* Si(110) surface with all other sites capped by H, band of the bend of SiH bonded to three Si (4 modes per cell) at the reacting site before the step Si2H6(g) → SiH3* + SiH3* (at two bonded surface atoms (bare Ge and bare Ge)), cell covering 1.3 square nanometres: rev-vdW-DF2 intensity-weighted mean harmonic frequency 603 cm⁻¹
* α-cristobalite SiO2(101) with 4.9 single silanols per nm², band of the antisymmetric C-H stretch of CH3 bonded to N (the highest in wavenumber of 3 such; one mode per cell) at the reacting site after the step O-H* + Mo(NtBu)2(NMe2)2 → O-Mo(NtBu)2(NMe2)* + HNMe2, 1.6 nm² cell: rev-vdW-DF2 (remark: such values missed their lab check in r2SCAN+rVV10; the product may have lower forms) harmonic vibrational frequency 3042 cm⁻¹